DFT results

BaSe2Te (P-421m) by DFT-PBEsol => volume 28 Å³ per atom
NbRu2Zn (Fm-3m) by MACE-MPA-0 (machine-learned potential) => longitudinal speed of sound in a polycrystal 6.082 km/s, transverse speed of sound in a polycrystal 3.212 km/s, elastic Debye temperature 432.8 K
CdHg2S2Se (Cmc21) by SOGGA11 => formation energy -0.3 eV per atom
MnRh5Cu2 (I4/mmm), ε_biax = +0.8% in the (100) plane by DFT-r2SCAN => lattice constant c 14.78 Å, density 10.86 g/cm³, mean distance to the nearest neighbour 2.628 Å, shortest distance from Rh to its first shell of neighbours 2.619 Å, longest distance from Rh to its first shell of neighbours 2.685 Å, strain normal to the (100) plane -0.908 %